Simulation summary

Within PET-OMat-S (machine-learned potential), Ni3AgCoCuSn2 (space group Pm) is found to have an energy of mixing from Ni3AgCu2Sn2 and Ni3AgCo2Sn2 in the Pm structure of 18.94 meV/atom.